beta-Ga2O3 (space group C2/m), Ca on Ga's site next to Ti on Ga's site, charge +1, spin 1/2, on the Ga site with 6 O at a mean 2.00 Å and the Ga site with 6 O at a mean 2.00 Å, about C1 symmetry, nucleus: Ca with 6 O at 2.14 to 2.30 Å, part of the defect, 2.3 Å from the atom with the most spin | DD-PBE0 on HSE06 geometries | net spin within the atom's Voronoi cell: -0.001 electrons
baddeleyite-type hafnium dioxide, pair made of an O vacancy and S replacing O, charge +1, spin 1/2, on the O site with 3 Hf at a mean 2.08 Å and the O site with 3 Hf at a mean 2.08 Å, about C1 symmetry, nucleus: Hf with 7 O at 2.04 to 2.24 Å, 3.47 Å from the atom with the most spin | PBEsol on HSE06 geometries | net spin within the atom's Voronoi cell: 0.005 electrons
zinc-blende SiGe, Mn interstitial, an ordered alloy, charge 0, spin 3/2, about C3v symmetry, nucleus: Si with 4 Ge at 2.40 Å, 9.91 Å from the atom with the most spin, mean of 3 alike | PBEsol on HSE06 geometries (remark: the ground state is unsure) | net spin within the atom's Voronoi cell: 0.000 electrons
HZO (space group Pc), Sc replacing Hf, polar orthorhombic phase, Hf and Zr in alternate (001) planes, charge +1, spin 1, about C1 symmetry, nucleus: Sc with 7 O at 2.08 to 2.25 Å, part of the defect, 2.15 Å from the atom with the most spin | r²SCAN on HSE06 geometries (remark: a lower, rearranged state exists) | net spin within the atom's Voronoi cell: -0.021 electrons
aluminum nitride, pair made of Mg replacing Al and Hf replacing Al, charge +1, spin 1/2, about Cs symmetry, nucleus: Hf with 5 N at 2.01 to 2.92 Å, part of the defect, 5.03 Å from the atom with the most spin | DD-PBE0 on HSE06 geometries | net spin within the atom's Voronoi cell: 0.002 electrons
hafnium orthosilicate (space group I4_1/amd), pair made of a Si-on-Hf antisite and Al replacing Si, charge 0, spin 1/2, about C1 symmetry, nucleus: Al with 4 O at 1.73 to 1.87 Å, part of the defect, 1.87 Å from the atom with the most spin | DD-PBE0 on HSE06 geometries (remark: a lower, rearranged state exists) | net spin within the atom's Voronoi cell: -0.002 electrons
hexagonal lanthanum(III) oxide, Ni replacing La, charge -1, spin 1, about C3v symmetry, nucleus: La with 7 O at 2.33 to 2.80 Å, 3.32 Å from the atom with the most spin, mean of 3 alike | PBEsol on HSE06 geometries | net spin within the atom's Voronoi cell: 0.000 electrons
gallium(III) arsenide, pair made of O replacing As and an As-on-Ga antisite, charge 0, spin 1/2, about C3v symmetry, nucleus: As with 4 Ga at 2.45 to 2.48 Å, 8.31 Å from the atom with the most spin, mean of 6 alike | DD-PBE0 on HSE06 geometries (remark: this charge is never the stable one; the cell is far too small for this state) | net spin within the atom's Voronoi cell: 0.010 electrons
gallium(III) phosphide, Sn replacing P, charge +1, spin 1, about C3v symmetry, nucleus: Ga with 3 P at 2.35 Å and 1 Sn at 2.53 Å, 2.53 Å from the atom with the most spin | r²SCAN on HSE06 geometries (remark: the ground state is unsure) | net spin within the atom's Voronoi cell: -0.004 electrons
wurtzite GaN (space group P63mc), Sc on Ga's site next to a vacancy of N, charge +2, spin 1/2, about Cs symmetry, nucleus: Sc with 3 N at 2.02 to 2.05 Å, part of the defect and with the most spin | PBEsol on HSE06 geometries | net spin within the atom's Voronoi cell: 0.184 electrons
silicon, pair made of a substitutional Te impurity and a substitutional In impurity, charge 0, spin 1/2, about C3v symmetry, nucleus: Si with 4 Si at 2.35 to 2.36 Å, 5.75 Å from the atom with the most spin, mean of 3 alike | PBEsol on HSE06 geometries (remark: the cell is far too small for this state) | net spin within the atom's Voronoi cell: 0.004 electrons
monoclinic ZrO2 (space group P21/c), Nb on Zr's site, charge 0, spin 1/2, about C1 symmetry, nucleus: Zr with 7 O at 2.05 to 2.28 Å, 3.43 Å from the atom with the most spin | DD-PBE0 on HSE06 geometries | net spin within the atom's Voronoi cell: 0.008 electrons
4H-silicon carbide, Ru replacing Si, 4H polytype, charge -1, spin 1/2, on the hexagonal site of Si, about Cs symmetry, nucleus: C with 3 Si at 1.85 to 1.87 Å and 1 Ru at 2.00 Å, 2.0 Å from the atom with the most spin, mean of 2 alike | r²SCAN on HSE06 geometries | net spin within the atom's Voronoi cell: 0.036 electrons
rutile titania, Mo replacing Ti, charge -1, spin 3/2, about D2h symmetry, nucleus: Ti with 6 O at 1.90 to 2.01 Å, 2.95 Å from the atom with the most spin, mean of 2 alike | DFT-HSE06 | net spin within the atom's Voronoi cell: 0.051 electrons | PAW-sphere s spin population of the atom: 0.002 electrons | d contribution to the site's PAW-sphere spin magnetisation: 0.050 electrons
β-silicon nitride, pair made of O replacing N and Hf replacing Si, charge 0, spin 1/2, on the N site with 3 Si at a mean 1.73 Å, about Cs symmetry, nucleus: Hf with 4 N at 1.99 to 2.61 Å and 1 O at 2.08 Å, part of the defect and with the most spin | DD-PBE0 on HSE06 geometries (remark: this charge is never the stable one) | net spin within the atom's Voronoi cell: 0.465 electrons
rutile stannic oxide (space group P4_2/mnm), pair made of Nb replacing Sn and Al replacing Sn, charge +1, spin 1/2, about Cs symmetry, nucleus: Sn with 6 O at 2.03 to 2.25 Å, 2.25 Å from the atom with the most spin | DFT-HSE06 | net spin within the atom's Voronoi cell: -0.006 electrons | PAW-sphere s spin population of the atom: -0.002 electrons | l = 1 component of the spin population in the atom's PAW sphere: -0.005 electrons | d contribution to the site's PAW-sphere spin magnetisation: -0.003 electrons